{"formula": "2H-WSe2", "case": "niobium-nitrogen pair (Nb_{W}–N_{Se}), 2H polytype, at the measured lattice, charge -1, Cs symmetry, local vibrational mode: the 3rd highest of 3", "xc": "DFT-PBEsol", "harmonic frequency [cm-1]": 555}
{"formula": "Zn-O bond-breaking reaction between HF and Zn(OH)(H2O)2-OIn(OH)2(H2O) in water (model cluster for oxides of In, Ga, Zn or Sn, including IGZO and ITO)", "case": "1 M etchant, 3 more waters treated explicitly, bond from the metal to the incoming group forms first", "xc": "ωB97M-V/SMD//B3LYP-D4", "remark": "this method missed its lab check; the metal has fewer neighbors than in many solids, so may react far more easily than its film; the metal may hold too few waters; ωB97M-V's barriers on metals are below measured ones; forms with a further bridge, which can be much lower, were left out", "largest free energy barrier at 25 °C measured from the reactants or any preceding minimum [kJ/mol]": 36.3, "log10 of the reaction rate per bond in 1/s from the Eyring equation at 25 °C with 1 M etchant": 6.4}
{"formula": "reaction RuO(PhEt)* → Ru(PhEt)* + O* on Ru(10-11)", "case": "PhEt: ethylbenzene", "xc": "harmonic transition-state theory on optB88-vdW//rev-vdW-DF2", "remark": "the same calculation in rev-vdW-DF2 missed its lab check on barriers; an adsorbate's ring lies on the surface, and has nearly left its metal", "base-10 logarithm of the forward reaction rate constant in s⁻¹ at 200 °C": 10.7, "base-10 logarithm of the forward reaction rate constant in s⁻¹ at 300 °C": 11.2, "base-10 logarithm of the forward reaction rate constant in s⁻¹ at 400 °C": 11.5}
{"formula": "GaAs", "case": "hydrogen-selenium pair (H_{i}–Se_{As}), total magnetic moment 0 μB for q = +2 and 1 μB for q = +1, metastable configuration at q = +1", "xc": "DD-r2SCAN + one-dimensional multiphonon theory with HSE06 coupling", "remark": "one charge is never the lowest (negative U); the pair isn't bound at some charges; from an extrapolated curve; such values missed their lab check badly, and real capture can be far faster", "electron capture cross-section σ_n at 300 K via direct multiphonon emission, defect charge q = +2 before capture [cm²]": 1.7e-13}
{"formula": "Ge", "case": "indium-aluminum pair (In_{Ge}–Al_{Ge}), spin-polarized, total moment 1 μB at charge state -1 and 0 μB at charge state -2", "xc": "HISS", "remark": "the pair isn't bound at some charges; this method missed its lab check", "charge-state transition level (2-/1-) referenced to the VBM [eV]": 0.60, "charge-state transition level (2-/1-) under the CBM [eV]": 0.47}
{"formula": "Zr2Al2O7 glass", "case": "one N2 molecule, at one cell's bottleneck, in a ring of 3 Al, 2 Zr and 5 O atoms, centred 0.52 Å from the nearest atom of the undisturbed glass, closest contact N to O 2.16 Å, at the transition state", "xc": "r2SCAN+rVV10", "remark": "a learned potential made the glass; bonds of the glass change; for the intact gas, which may also react with the glass", "highest harmonic vibrational wavenumber of the guest in the rigid glass [cm-1]": 2250, "guest harm. vib. freq. (2nd highest, glass fixed) [cm-1]": 510, "3rd largest harmonic wavenumber of the guest species with the host immobilized [cm-1]": 460, "4th highest harmonic frequency of the guest (host atoms fixed) [cm-1]": 230, "5th highest harmonic frequency of the guest (host atoms fixed) [cm-1]": 150}
{"formula": "MgO(111) covered with bridging OH at 13.1 per square nanometre", "case": "band of the antisymmetric N-C stretch of CH3 bonded to N (3 modes per cell) at the reacting site after the step O-H* + Hf(NMe2)4 → O-Hf(NMe2)3* + HNMe2, simulation cell of 0.9 nm²", "xc": "r2SCAN+rVV10", "remark": "the product may have lower forms", "average bond length for the stretching mode [angstrom]": 1.446, "Cartesian spring constant between the bonded atoms along the internuclear axis [eV/Å²]": 20.1}
{"formula": "otherwise H-covered Si(111)", "case": "band of the rock of GeH3 bonded to Si (mixed with the motion of the slab's own bonds; 4 modes per cell) at the reacting site after the step Ge2H6(g) → GeH3* + GeH3* (at two neighbouring top atoms (bare Si and bare Si)), 1.2 nm² cell", "xc": "r2SCAN+rVV10", "remark": "not checked against measurements; the product may have lower forms; less sure, as it couples to atoms that were held", "infrared intensity I_⊥ (per cell, field perpendicular to the surface plane) [km/mol]": 0.0}
{"formula": "α-Al2O3", "sg": "R-3c", "case": "copper-carbon pair (Cu_{i}–C_{O}), charge +1, spin 1, about C1 symmetry, nucleus: Cu with 1 C at 1.89 Å, 5 O at 1.98 to 2.11 Å and 2 Al at 2.21 to 2.27 Å, part of the defect, 1.89 Å from the atom with the most spin", "xc": "DFT-HSE06", "atomic spin population (Voronoi partitioning) [electrons]": 0.535, "l = 0 projected spin population in the atom's PAW sphere [electrons]": 0.019, "atomic p spin population ρ_p (PAW sphere) [electrons]": 0.010, "d-projected spin magnetization within the atom's PAW sphere [electrons]": 0.493}
{"formula": "Ir(111) with fcc-site O at one-quarter-monolayer coverage in a (2×2) arrangement", "case": "band of the Ir-H stretch of IrH bonded to 9 Ir (one mode per cell) at the reacting site after the step Pt(MeCp)Me3 → C9H15Pt* + H* (Pt(MeCp)Me3 dissociates at a C-H bond of the ring's methyl), simulation cell of 1.0 nm²", "xc": "rev-vdW-DF2", "remark": "the product may have lower forms", "average bond length for the stretching mode [angstrom]": 1.608}
{"formula": "the gas-phase abstraction SiH2Cl2 + GeH3 → SiH2Cl + GeH3Cl", "xc": "r2SCAN-D4//ωB97X-D3(BJ)", "ΔH_r(T = 298 K) [kJ/mol]": 49.9}
{"formula": "C diffusion along the coherent interface of Ir(111) with Ru(0001)", "case": "matched at 1:1 surface cells, rotated by 0°, Ru strained by 0.5% and 0.5%", "xc": "DFT-PBEsol", "remark": "the same calculation in r2SCAN missed its lab check; an idealized interface", "Q ∥ [-101] (incl. any defect formation) [eV]": 1.44, "Q ∥ [1-21] (incl. any defect formation) [eV]": 1.44, "activation energy in the easiest direction minus the bulk value [eV]": -0.30, "effective boundary activation energy with segregation, Q_gb + E_seg, minus the bulk activation energy (lowest-Q direction) [eV]": -0.77}
{"formula": "the aqueous cleavage of the In-N bond of InCl2(H2O)-NHIn(OH)2(H2O) (a cluster model of InN) by acid hydrolysis with H3O⁺", "case": "3 further explicit waters, etchant at 1 mol/L, hydrolysis", "xc": "r2SCAN-D4/SMD//B3LYP-D4", "remark": "this method missed its lab check; includes the metal's uptake of water; the metal may hold too few waters; forms with a further bridge, which can be much lower, were left out", "reactant-complex free energy at 25 °C, referenced to the free reactants [kJ/mol]": -65.5, "Gibbs energy of the transition state relative to the separated reactants (In-N breaking and H transfer, 25 °C) [kJ/mol]": -0.4, "Gibbs energy ΔG of the post-reactive complex relative to the reactants at infinite separation (25 °C) [kJ/mol]": -80.3}
{"formula": "Nb in place of one Si atom 1.9 Å below the Co/Si-terminated CoSi2(110) surface", "xc": "RPBE on rescaled rev-vdW-DF2 geometries", "remark": "the same calculation in rev-vdW-DF2 missed its lab check on pure metals", "E_f(Nb_Si) with respect to solid Nb and Si [eV]": 0.24, "E_segr from a like site at 3.8 Å depth to this site (negative if exothermic) [eV]": -0.17}
{"formula": "otherwise adsorbate-free InN(10-10) surface", "case": "reaction Al(CH3)2* + H* → AlCH3* + CH4(g) (elimination from an adsorbed fragment; the group's CH3 leaves with the other site's H) at two bonded surface atoms (In-H and N-Al(CH3)2), surface supercell of 1.61 nm²", "xc": "HSE06-D3(BJ)//r2SCAN+rVV10", "remark": "not checked against measurements; its electronic state is in doubt; the surface rearranged as it relaxed", "product desorption energy [eV]": 0.27}
{"formula": "Zn on Ga's site with added H near the interface of Al2O3 on cation-terminated In0.5Ga0.5As(001)", "case": "3.4 Å into the In0.5Ga0.5As from interface 1, the upper cation-terminated (001) face of In0.5Ga0.5As against Al2O3", "xc": "DFT-r2SCAN", "remark": "one site in one model; not checked against measurements", "reaction energy ΔE of passivation by atom exchange with H2 molecules, for a Fermi level in the middle of the In0.5Ga0.5As band gap (ΔE < 0 if exothermic) [eV]": 0.21}